DFT results

We ran rev-vdW-DF2 on the RhCl(CO)<sub>2</sub>* + O* → RhCl(CO)* + CO<sub>2</sub>* step on the (111) surface of Rh (remark: this method puts whole depositions too far uphill) and found that its ΔE of reaction with adsorbates at infinite separation is 0.55 eV.

When a Zn atom (neighbours O at 1.87, 1.91 and 2.07 Å; nearest metal Ga at 2.79 Å; 1.74 Å from the defect) at an O vacancy (charge +1; the missing O was bonded to 1 In, 1 Ga and 1 Zn; nearest metals Zn at 1.7 Å, Ga at 1.9 Å, In at 2.7 Å, Zn at 3.3 Å and Zn at 3.3 Å) in amorphous InGaZnO_x (In/Ga/Zn molar ratio 5/1/6) is calculated with HSE06 on r²SCAN geometries (remark: not checked against measurements; a learned potential made the glass; it may ionize in a larger cell; the isotropic part lacks core polarization; this form is never the stable one in HSE06), the isotropic HFCC of ⁶⁷Zn is 132 MHz, the zinc-67 principal hyperfine parameter A of smallest magnitude is 121 MHz, the intermediate-magnitude principal component of the zinc-67 hyperfine interaction is 125 MHz and the largest-magnitude principal value of the ⁶⁷Zn hyperfine tensor is 150 MHz.

We ran r2SCAN meta-GGA on an O atom (bonded to 3 Zn; 3.21 Å from the defect) at an O vacancy holding one H (charge +1; as H on metal; the missing O was bonded to 2 Ga and 2 Zn; nearest metals Ga at 1.9 Å, Zn at 2.1 Å, Zn at 2.5 Å, Ga at 3.0 Å and Zn at 3.1 Å) in amorphous InGaZnO_x (In/Ga/Zn molar ratio 1/3/6) (remark: such values missed their lab check; a learned potential made the glass) and found that its ¹⁷O C_Q is 4.74 MHz and its η<sub>Q</sub> is 0.41.

We ran r2SCAN meta-GGA on a Zn atom (bonded to 4 O; 3.99 Å from the defect) at interstitial H (charge -1; as a hydroxyl; nearest metals In at 2.6 Å, Zn at 2.6 Å, In at 2.6 Å, In at 2.6 Å and Zn at 2.7 Å) in amorphous InGaZnO_x (In/Ga/Zn molar ratio 2/1/1) (remark: not checked against measurements; a learned potential made the glass; it may ionize in a larger cell; metals trap two of the electrons, and in HSE06 such forms are almost never as stable as charge +1; without the cell's charged background, about 0.2 eV higher per unit of positive charge; with the core hole its sign may differ) and found that its initial-state Zn 1s core-level shift (CLS) from the mean Zn binding energy in the defect-free film is 0.00 eV and its change in the atom's initial-state Zn 1s binding energy on introducing the defect is 0.17 eV.